Computed values

[r2SCAN+rVV10] HgGe₂Sb₂ (space group R-3m), (10-11) surface plane: surface energy = 0.6 J/m2